DFT results

- polar orthorhombic (Pca21) ZrO2 with Ba on 3.12% of the cation sites and compensating vacancies on 1.56% of the O sites, clamped to the polar phase's (001) plane at -2% biaxial strain, in its own lowest orientation, one quasi-random Zr31BaO63 cell: r2SCAN+rVV10 volume per cation site 34.15 Å³, mean in-plane stress (positive if tensile) -0.7 GPa
- Al₀.₇₅Sc₀.₂₅N with 2.08% cation-site In doping in the layered-hexagonal (h-BN-type) phase, layers held planar, 0 GPa, Al₃₅Sc₁₂InN₄₈ quasirandom supercell, single configuration: r2SCAN+rVV10 volume per cation site 21.39 Å³, c/a ratio 1.254
- Si-doped monoclinic Hf₀.₅Zr₀.₅O₂ (P21/c) with 6.25% of cation sites substituted, polar-phase (111) in-plane lattice, ε_∥ = +3%, this phase in its lowest-energy epitaxial orientation, single quasirandom Hf₁₅Zr₁₅Si₂O₆₄ supercell: r2SCAN+rVV10 volume per cation site 33.89 Å³, mean in-plane stress (positive if tensile) 1.0 GPa
- cation-deficient wurtzite Al₀.₆₇Sc₀.₃₃N with 4.17% of cation sites vacant to compensate Si on 12.5% of cation sites, unstressed, one Al₂₄Sc₁₆Si₆N₄₈ SQS, uniform polarity inversion across the flat-layer hexagonal state: r2SCAN+rVV10 volume per cation site (at the transition state) 21.54 Å³, c/a ratio (at the transition state) 1.256, calculated band gap (at the transition state) 2.15 eV
- polar orthorhombic (Pca21) HfO2 with Mn on 6.25% of the cation sites and compensating vacancies on 3.12% of the O sites, stress-free, one quasi-random Hf30Mn2O62 cell, uniform polarization reversal with the polar and spacer layers swapping roles: r2SCAN+rVV10 volume per cation site (at the transition state) 33.24 Å³, calculated band gap (at the transition state) 2.49 eV
- w-Al₀.₆₇Sc₀.₃₃N with 6.25% O on the anion sublattice and 2.08% compensating vacancies on the cation sublattice, 0 GPa, Al₃₁Sc₁₆N₄₅O₃ quasirandom supercell, single configuration: r2SCAN+rVV10 volume per cation site 23.03 Å³, c/a ratio 1.532, mean internal parameter u 0.3974
- wurtzite-type Al₀.₇₅Sc₀.₂₅N substituted with zinc on 18.8% of the cation sites and compensating nitrogen vacancies on 6.25% of the nitrogen sites, 0 GPa, Al₂₇Sc₁₂Zn₉N₄₅ quasirandom supercell, single configuration: r2SCAN+rVV10 volume per cation site 23.42 Å³, c/a ratio 1.546, mean internal parameter u 0.4010
- antipolar Pbca-HfO₂ with 3.12% O-site vacancies that are not charge-compensated, Hf₃₂O₆₂ cell, energetically most favorable orientation of this phase when held to the polar phase's (001) plane at 0% equibiaxial strain: r2SCAN+rVV10 volume per cation site 32.72 Å³, mean in-plane stress (positive if tensile) -0.1 GPa
- antipolar orthorhombic (Pbca) HfO2, clamped to the polar phase's (111) plane at +1% biaxial strain, in its own lowest orientation: r2SCAN+rVV10 volume per cation site 33.36 Å³, mean in-plane stress (positive if tensile) 5.1 GPa
- wurtzite-type GaN with calcium substituted on 12.5% and hafnium on 12.5% of the cation sites, unstressed, one Ga₃₆Ca₆Hf₆N₄₈ SQS, uniform polarity inversion across the flat-layer hexagonal state: r2SCAN+rVV10 volume per cation site (at the transition state) 24.04 Å³, c/a ratio (at the transition state) 1.358, calculated band gap (at the transition state) 1.49 eV
- monoclinic (P21/c) Hf0.5Zr0.5O2, clamped to the polar phase's (111) plane at +1% biaxial strain, in its own lowest orientation, one quasi-random Hf16Zr16O64 cell: r2SCAN+rVV10 volume per cation site 33.09 Å³, mean in-plane stress (positive if tensile) -5.3 GPa
- B-doped wurtzite GaN with B on 16.7% of cation sites, unstressed, one Ga₄₀B₈N₄₈ SQS, uniform polarity inversion across the flat-layer hexagonal state: r2SCAN+rVV10 volume per cation site (at the transition state) 21.74 Å³, c/a ratio (at the transition state) 1.650, calculated band gap (at the transition state) 1.98 eV
- ZrO₂ in the tetragonal P42/nmc structure with Al replacing 6.25% of the cations, charge-balanced by vacancies on 1.56% of the O sites, polar-phase (001) in-plane lattice, ε_∥ = +1%, this phase in its lowest-energy epitaxial orientation, single quasirandom Zr₃₀Al₂O₆₃ supercell: r2SCAN+rVV10 (remark: the tetragonal cell is distorted, and is tetragonal only on average) volume per cation site 34.08 Å³, mean in-plane stress (positive if tensile) 3.1 GPa
- wurtzite AlN with La on 16.7% of the cation sites, (0001) film at +1% biaxial strain, one quasi-random Al40La8N48 cell, lowest unconstrained path found for polarization reversal in 48 formula units: r2SCAN+rVV10 volume per cation site (at the transition state) 24.31 Å³, c/a ratio (at the transition state) 1.594, calculated band gap (at the transition state) 2.59 eV
- zinc blende Zn0.67Mg0.33O with uncompensated vacancies on 2.08% of the O sites, 0 GPa, Zn₃₂Mg₁₆O₄₇ quasirandom supercell, single configuration: r2SCAN+rVV10 volume per cation site 23.19 Å³
- polar orthorhombic (Pca21) Hf0.5Zr0.5O2 with Pb on 6.25% of the cation sites and compensating vacancies on 3.12% of the O sites, stress-free, one quasi-random Hf15Zr15Pb2O62 cell, uniform polarization reversal with the polar and spacer layers swapping roles: r2SCAN+rVV10 volume per cation site (at the transition state) 34.10 Å³, calculated band gap (at the transition state) 3.40 eV
- tetragonal (P42/nmc) HfO2 with Gd on 6.25% of the cation sites and compensating vacancies on 1.56% of the O sites, clamped to the polar phase's (001) plane at +1% biaxial strain, in its own lowest orientation, one quasi-random Hf30Gd2O63 cell: r2SCAN+rVV10 (remark: the tetragonal cell is distorted, and is tetragonal only on average) volume per cation site 34.44 Å³, mean in-plane stress (positive if tensile) -3.3 GPa
- polar orthorhombic (Pca21) Hf0.5Zr0.5O2 with Mg on 3.12% of the cation sites and compensating vacancies on 1.56% of the O sites, (001) film at +2% biaxial strain, one quasi-random Zr16Hf15MgO63 cell: r2SCAN+rVV10 volume per cation site 34.47 Å³, mean polar displacement of the anions from their fluorite sites 0.248 Å, mean in-plane stress (positive if tensile) 8.0 GPa
- Pca2₁ ZrO₂ with 3.12% Sr on cation sites, compensated by vacancies on 1.56% of O sites, σ = 0, Zr₃₁SrO₆₃ SQS (one configuration), homogeneous P reversal through P4_2/nmc: r2SCAN+rVV10 volume per cation site (at the transition state) 34.25 Å³, calculated band gap (at the transition state) 4.17 eV
- wurtzite-type GaN with magnesium substituted on 16.7% and niobium on 8.33% of the cation sites, unstressed, one Ga₃₆Mg₈Nb₄N₄₈ SQS, uniform polarity inversion across the flat-layer hexagonal state: r2SCAN+rVV10 volume per cation site (at the transition state) 22.57 Å³, c/a ratio (at the transition state) 1.348, calculated band gap (at the transition state) 1.14 eV
- tetragonal (P42/nmc) HfO2 with uncompensated vacancies on 1.56% of the O sites, clamped to the polar phase's (111) plane at 0% biaxial strain, in its own lowest orientation, Hf32O63 cell: r2SCAN+rVV10 volume per cation site 32.89 Å³, mean in-plane stress (positive if tensile) -0.1 GPa
- wurtzite-type GaN with zinc substituted on 12.5% and zirconium on 12.5% of the cation sites, unstressed, one Ga₃₆Zn₆Zr₆N₄₈ SQS, uniform polarity inversion across the flat-layer hexagonal state: r2SCAN+rVV10 volume per cation site (at the transition state) 23.19 Å³, c/a ratio (at the transition state) 1.402, calculated band gap (at the transition state) 1.34 eV
- polar orthorhombic (Pca21) ZrO₂ with Y on 6.25% of the cation sites and Nb on 6.25% of the cation sites, (001) thin film under 0% biaxial strain, one quasirandom Zr₂₈Y₂Nb₂O₆₄ supercell: r2SCAN+rVV10 volume per cation site 34.04 Å³, mean polar displacement of the anions from their fluorite sites 0.285 Å, mean in-plane stress (positive if tensile) 0.0 GPa
- rock salt AlN with Dy on 8.33% of the cation sites, stress-free, one quasi-random Al44Dy4N48 cell: r2SCAN+rVV10 volume per cation site 17.70 Å³